Calculated properties

Compound & Case & Theory & Remark & Lowest-energy charge state over the entire Si0.5Ge0.5 bandgap [e] \\
\hline
near-interface hydrogen interstitial in HfO2/SiO2/strained Si0.5Ge0.5(001) (lattice-matched in plane to Si) & 1.3 Å into the amorphous SiO2 from interface 1, the upper (001) face of Si0.5Ge0.5 against SiO2, bonded to 1 Si at charge +1, bonded to 1 Si at charge -1 & r²SCAN & one site in one model; shallow levels aren't counted & -1 \\
near-interfacial germanium vacancy in a SiO2/Si0.5Ge0.5 heterostructure ((001) orientation, Si0.5Ge0.5 strained to match Si) & 2.0 Å into the Si0.5Ge0.5 from interface 2, at a site bonded to 1 Ge + 3 Si & HISS & one site in one model; shallow levels aren't counted; the defect moves or rebonds away from this site; includes a wider rearrangement of the stack & 0.00 \\